TiN/Al0.67Sc0.33N/TiN stack in short circuit ((0001)-oriented wurtzite film, Ti-terminated (111) electrodes), 8 cation planes thick, ordered alloy with zigzag chains of the rarer cation, rock-salt TiN strained to fit the film, abrupt single-domain model, with Pt in place of the metal of the electrode's first plane at its top interface, polarized toward the top interface, at the interface that the polarization points away from by r²SCAN+rVV10 (remark: not checked against measurements; the electrode is strained by up to 5.6%; an electrode reconstructed) => areal density of contacts from the film's N to the electrode's Ti 25.3 per nm², shortest length of contacts from the film's N to the electrode's Ti 2.18 Å, mean length of contacts from the film's N to the electrode's Ti 2.29 Å, areal density of contacts from the film's Al to the electrode's Ti 14.5 per nm², shortest length of contacts from the film's Al to the electrode's Ti 2.63 Å, mean length of contacts from the film's Al to the electrode's Ti 2.86 Å